Calculations on KScMo₂O₈ (space group P3̄m1, no. 164) with DFT (r2SCAN) yield an EFG tensor eigenvalue V_zz for K of -2.53 ×10²¹ V/m², a η_Q(K) of 0.00, a size of the K NMR quadrupolar coupling C_Q of 3.69 MHz, a max. NQR freq. (K) of 1.85 MHz, an EFG tensor eigenvalue V_zz for Sc of -1.22 ×10²¹ V/m² and a η_Q(Sc) of 0.00.

With r2SCAN+U, we obtain for CaNp(PO4)2 (space group C2) an EFG tensor eigenvalue V_zz for Ca of -3.67 ×10²¹ V/m², a η_Q(Ca) of 0.29, a size of the Ca NMR quadrupolar coupling C_Q of 3.62 MHz, a max. NQR freq. (Ca) of 0.770 MHz, an EFG tensor eigenvalue V_zz for P of -3.01 ×10²¹ V/m² and a η_Q(P) of 0.69.

With DFT (r2SCAN), we obtain for KNaLaTaO₅ (space group P4/nmm, no. 129) an EFG tensor eigenvalue V_zz for K of 1.67 ×10²¹ V/m², a η_Q(K) of 0.00, a size of the K NMR quadrupolar coupling C_Q of 2.43 MHz, a max. NQR freq. (K) of 1.22 MHz, an EFG tensor eigenvalue V_zz for Na of 0.61 ×10²¹ V/m² and a η_Q(Na) of 0.00.

With r2SCAN+U, we obtain for CuMnTaO6 (space group P42nm) an EFG tensor eigenvalue V_zz for Cu of 0.75 ×10²¹ V/m², a η_Q(Cu) of 1, a size of the Cu NMR quadrupolar coupling C_Q of 3.98 MHz, a max. NQR freq. (Cu) of 2.30 MHz, an EFG tensor eigenvalue V_zz for Mn of 0.75 ×10²¹ V/m² and a η_Q(Mn) of 0.64.